Compound  Case  Method  Remark  Axial hyperfine parameter b of ⁹¹Zr (defined by A∥ = a + 2b) [MHz]
aluminium nitride  O_N–Zr_Al complex, charge -1, spin 1/2, about Cs symmetry, nucleus: Zr with 1 O at 2.11 Å and 4 N at 2.11 to 2.80 Å, part of the defect and with the most spin  PBEsol on HSE06 geometries  hardly checked against measurements for such a metal; the orbital term is left out, and may be large; the isotropic part lacks core polarization  15.0